Calculated properties

Task: estimate the DFT (r2SCAN) result for BeCd5Te6 (No. 156).
Answer: hole effective mass (harmonic mean over directions) 0.285 m_0

Task: estimate the DFT (r2SCAN) result for B-tantalum(V) oxide.
Answer: hole effective mass (harmonic mean over directions) 3.900 m_0